DFT results

optB88-vdW//rev-vdW-DF2 gives the reaction SiCl4* → SiCl3* + Cl* on Si-terminated tetragonal WSi2(112) precovered with 4.8 CH3 per nm² (1.24 nm² cell) (remark: the same calculation in rev-vdW-DF2 missed its lab check on clean surfaces' barriers; only an estimate, as no saddle converged) an ETS − EIS, with the adsorbed reactant as initial state of 1.56 eV and a transition-state energy referenced to the vapor-phase reactant of 1.20 eV.
rev-vdW-DF2 predicts that RuCl2(CO)3* → RuCl(CO)3* + Cl* on Al/Ru-terminated RuAl(110) (remark: this method missed its lab check; the barrier may be too low, as DFT didn't follow the whole path; it probably has a faster way to split) has an ETS − EIS, with the adsorbed reactant as initial state of 0.10 eV and a transition-state energy referenced to the vapor-phase reactant of -4.79 eV.